First-principles data

crystal & symmetry & theory & result \\
\hline
rhombohedral ordered CdAl0.5In1.5O4 & R-3m, No. 166 & HSE06 & electron effective mass m* 0.25 m_e \\
orthorhombic ordered Ba0.5Sr0.5SnSe3 & Amm2, No. 38 & MACE-MPA-0 (machine-learned potential) & incompressibility 46 GPa \\